DFT results

Crystal & Symmetry & experimental value & Theory & Result \\
\hline
cristobalite SiO2 & P41212, no. 92 & linear thermal expansion coefficient 12.5 10⁻⁶/K (α-cristobalite, 293 to 373 K) & DFT (r2SCAN) & directionally averaged linear thermal expansion coefficient αL at 200 K 7.3 ×10⁻⁶ K⁻¹; directionally averaged linear thermal expansion coefficient αL at 300 K 10.1 ×10⁻⁶ K⁻¹; directionally averaged linear thermal expansion coefficient αL at 400 K 11.6 ×10⁻⁶ K⁻¹; directionally averaged linear thermal expansion coefficient αL at 500 K 12.5 ×10⁻⁶ K⁻¹; directionally averaged linear thermal expansion coefficient αL at 700 K 13.3 ×10⁻⁶ K⁻¹ \\
orthorhombic BaGeO3 & - & - & DFT (r2SCAN) & directionally averaged linear thermal expansion coefficient αL at 1000 K 14.7 ×10⁻⁶ K⁻¹ \\
10H-ZnS & - & ZnS (phase not stated): linear thermal expansion coefficient 6.6 10⁻⁶/K (273 K, CVD) & DFT (r2SCAN) & directionally averaged linear thermal expansion coefficient αL at 200 K 6.1 ×10⁻⁶ K⁻¹; directionally averaged linear thermal expansion coefficient αL at 300 K 7.4 ×10⁻⁶ K⁻¹; directionally averaged linear thermal expansion coefficient αL at 400 K 7.9 ×10⁻⁶ K⁻¹; directionally averaged linear thermal expansion coefficient αL at 500 K 8.1 ×10⁻⁶ K⁻¹; directionally averaged linear thermal expansion coefficient αL at 700 K 8.4 ×10⁻⁶ K⁻¹; directionally averaged linear thermal expansion coefficient αL at 1000 K 8.5 ×10⁻⁶ K⁻¹ \\
rhombohedral BiAlO3 & - & - & DFT (r2SCAN) & directionally averaged linear thermal expansion coefficient αL at 1000 K 9.2 ×10⁻⁶ K⁻¹; directionally averaged linear thermal expansion coefficient αL at 1300 K 9.3 ×10⁻⁶ K⁻¹ \\